First-principles data

When the (100) surface of MgCd2Hg2S5 in I-4m2 (film 4.1 angstroms in thickness) is calculated with HISS+SOC, the electron affinity is 3.60 eV.
When a C_i^× center in Sc2TeSe in P-6m2 (48-atom supercell) is calculated with rVV10, the electronic DOS in a window of about ±0.4 eV centered on the Fermi energy is 0.710 states/eV per atom.
We ran BEEF-vdW on Hf3Ru2Pd in P4/mmm and found that its theoretical band gap Eg is 0.00 eV.
When HfZrO4 in Pmn21 is calculated with DFT-r2SCAN, the strong-absorption onset (α = 10 μm⁻¹) is 5.323 eV, the reflectance (589 nm) is 16.72 %, the refractive index at a wavelength of 589 nm is 2.384, the k at 589 nm is 0.000, the refractive index at a wavelength of 193 nm is 3.198 and the k at 193 nm is 0.923.
When Ca substituting for Sb in Cu3SbSe4 in I-42m (1 in 4) is calculated with GAM (remark: doubtful: it includes the strain energy of another functional's geometry), the ΔE_sub is -1.22 eV.
When a P_O center (site 2 of 3) in NaLi2AsO4 in Pmn21 (1 of 16 replaced) is calculated with DFT-HSE06, the lattice constant a is 6.971 angstrom, the unit-cell edge length b is 5.294 angstrom, the unit-cell parameter c is 5.252 angstrom, the mean shortest interatomic distance from the doping site is 2.186 angstrom and the change in average atomic volume is 5.088 %.
When Ti2NbSn in Ama2 is calculated with PET-OMat-S (machine-learned potential) (remark: without LO-TO splitting), the ω_max(Γ) is 286 cm⁻¹.
We ran HSE03 on a 2D slab of HfTaSe2Te2 in Cm (2 layers thick) (remark: doubtful) and found that its work function φ is 4.52 eV.
When the (11-20) surface of CaSnN2 in R-3m (film 13.2 angstroms in thickness) is calculated with DFT-PBEsol, the IP is 3.89 eV.
When the (010) surface of Si4C3Ge in Pmn21 (film 11.5 angstroms in thickness) is calculated with r²SCAN+D3(BJ), the electronic DOS in a window of about ±0.2 eV centered on the Fermi energy is 0.224 states/eV per atom.
When a Pt_V center in alpha-Sr2VO4 in I4/mmm (1 of 5 replaced) is calculated with DFT-PBEsol, the electronic DOS in a window of about ±0.4 eV centered on the Fermi energy is 0.260 states/eV per atom, the electron spin polarization in an energy window around EF is 76.05 %, the net μ_spin per cell is 3.998 Bohr magnetons and the max. atomic spin moment ms is 0.759 Bohr magnetons.
We ran DFT-HSE06 on an Au_Hg center in CdHg2Te3 in I-4m2 (1 of 10 replaced) and found that its theoretical largest energy gap near the Fermi level is 0.336 eV and its theoretical E_gap (HOMO-LUMO) is 0.000 eV.
We ran DFT-r2SCAN on the (100) surface of In5P2AsSb2 in Imm2 (film 6.5 angstroms in thickness) and found that its IP is 5.12 eV.
When Te substituting for As (site 1 of 3) in Ga5PAs3Sb in R3m (1 in 12) is calculated with r²SCAN+rVV10 (remark: doubtful), the ΔE_sub is 1.02 eV.
When Cd3Zn2SeTe2S2 in Pm is calculated with MACE-MPA-0 (machine-learned potential), the bulk modulus B is 44 GPa.
When a Ta_Hf center in Hf4InSn in P4/mcc (1 of 16 replaced) is calculated with DFT-PBEsol, the electronic DOS in a window of about ±0.4 eV centered on the Fermi energy is 0.661 states/eV per atom.
When Zn2TeS in P-4m2 is calculated with PET-OMat-S+D3(BJ) (machine-learned potential), the ΔH_mix relative to ZnS (F-43m) and ZnTe (F-43m) is 58.92 meV/atom.
We ran PET-MAD-S 1.6 (machine-learned potential) on a Cd_In center (site 1 of 2) in CaIn6Sn in P4/mmm (1 of 24 replaced) and found that its ΔE_sub is 0.14 eV.
We ran DFT-r2SCAN on a Sb_S center (next to 2 Cr) in LaCrS3 in Pnma (1 of 24 replaced) and found that its lattice constant a is 7.850 angstrom, its unit-cell edge length b is 3.861 angstrom, its unit-cell parameter c is 13.36 angstrom, its average distance from the impurity site to the 2 nearest atoms is 2.693 angstrom and its change in average atomic volume is 1.587 %.
We ran HSE12s on a film, in (0001) orientation, of NiCu2Al2 (around 10 Å in thickness, indices relative to the ordered structure's axes, outermost Al exchanged for Mg) and found that its electronic DOS in a window of about ±0.2 eV centered on the Fermi energy is 0.295 states/eV per atom and its electron spin polarization in an energy window around EF is -5.34 %.
When the (110) surface of TaNi4Al5 in P4/mmm (4.0 Å film) is calculated with DFT-PBEsol, the theoretical band gap Eg is 0.00 eV.
We ran r²SCAN+rVV10 on Sc3CoAg2 in Cmmm and found that its electronic DOS in a window of about ±0.4 eV centered on the Fermi energy is 0.705 states/eV per atom.
We ran DFT-r2SCAN on the (10-11) surface of Nb6Ru7 in R-3m (film 13.1 angstroms in thickness) and found that its surface energy γ is 2.55 J m⁻².
We ran DFT-HSE06 on La2SnO in P4/nmm (remark: doubtful: it includes the strain energy of another functional's geometry) and found that its formation enthalpy is -2.00 eV/atom.